DFT results

Q: What does MS2 give for VP₂ in C2/m (remark: doubtful)?
A: The D(E) averaged from about 0.2 eV below to about 0.2 eV above E_F is 0.113 states/eV per atom.

Q: What does r2SCAN+rVV10 give for monoclinic Bi₂Pd (started as P-1)?
A: The D(E) averaged from about 0.2 eV below to about 0.2 eV above E_F is 0.354 states/eV per atom.

Q: What does DFT-PBEsol give for BaMnWSiO6 in F-43m?
A: The D(E) averaged from about 0.2 eV below to about 0.2 eV above E_F is 0.435 states/eV per atom, the spin polarization near E_F is 8.22 % and the maximum local spin moment is 3.727 Bohr magnetons.

Q: What does optB88-vdW give for C15 ZrZn2 in Fd-3m (at 7.5 GPa)?
A: The D(E) averaged from about 0.2 eV below to about 0.2 eV above E_F is 1.226 states/eV per atom.

Q: What does DFT-PBEsol give for Pt₂PdNiSi₄ in Pm?
A: The D(E) averaged from about 0.2 eV below to about 0.2 eV above E_F is 0.281 states/eV per atom.

Task: estimate the DFT-r2SCAN result for ZrGeSb in P4/nmm (+4.5% shear strain between [100] and [001]).
Answer: D(E) averaged from about 0.2 eV below to about 0.2 eV above E_F 0.322 states/eV per atom

Task: estimate the DFT-PBE result for Ag3Ga5 in Amm2 (on the lattice of Ag3Al5) (remark: doubtful).
Answer: D(E) averaged from about 0.2 eV below to about 0.2 eV above E_F 0.357 states/eV per atom

Task: estimate the DFT-r2SCAN result for PdS2 in I41/amd.
Answer: D(E) averaged from about 0.2 eV below to about 0.2 eV above E_F 0.613 states/eV per atom

Q: What does WC give for a sheet of HfSeTe?
A: The D(E) averaged from about 0.2 eV below to about 0.2 eV above E_F is 0.206 states/eV per atom.

Q: What does DFT-PBE give for Ag₄CuNiGe₂ in Pmm2?
A: The D(E) averaged from about 0.2 eV below to about 0.2 eV above E_F is 0.355 states/eV per atom.

Q: What does DFT-r2SCAN give for ordered Ba₀.₅Sr₀.₅NbO₃ in P4/mmm (at 10 GPa)?
A: The D(E) averaged from about 0.2 eV below to about 0.2 eV above E_F is 0.240 states/eV per atom.

Q: What does optB88-vdW give for LiInAuSn in F-43m?
A: The D(E) averaged from about 0.2 eV below to about 0.2 eV above E_F is 0.460 states/eV per atom and the mean magnitude of the group velocity on the Fermi surface is 8.637 10⁵ m/s.